Simulation summary

1. purple plague (AuAl2) (space group Fm-3m, no. 225), (111) biaxial strain, ε = -1.5%: HSEsol+SOC theoretical band gap 0.00 eV [measured: unstrained AuAl2 (Fm-3m): band gap = 0 eV (a metal, no gap)]
2. Zn3CuY3Si2 (space group P-62m, no. 189): WC theoretical band gap 0.00 eV
3. AlGaBP3 (space group P3m1, no. 156), (0001) biaxial strain, ε = +1.5%: TASK theoretical band gap 1.56 eV
4. PdRb2OSe (space group Imm2, no. 44), strained +3.6% in shear between [010] and [001]: BLYP theoretical band gap 0.79 eV
5. FeSi2 (space group P4/mmm), -1.6% biaxial strain in the (001) plane: DFT-LDA theoretical band gap 0.00 eV [measured: unstrained FeSi2 (Cmce): band gap = 0.87 eV (direct, optical absorption)]
6. Ga2CdSe2Te2 (space group C2, no. 5): SCAN0 theoretical band gap 2.75 eV
7. BiNiBaO6 (space group P312, no. 149): WC theoretical band gap 0.00 eV
8. 3R-molybdenum disulfide (space group R3m, no. 160), +1% axial strain in the [0001] direction: PBEsol+DMFT theoretical band gap 0.93 eV
9. Al2ScN3 (space group Imm2, no. 44): DD-RSH-CAM theoretical band gap 4.35 eV
10. CoSn2 (space group Fm-3m), +1% biaxial strain in the (001) plane: r2SCAN+rVV10+SOC theoretical band gap 0.00 eV
11. YTiMoIr2 (space group I-4m2): HSE theoretical band gap 0.00 eV
12. AlIn6Sb7 (space group I-4m2, no. 119): revM11 (remark: doubtful: the k-mesh, or the interpolation on it, may be too coarse) theoretical band gap 6.23 eV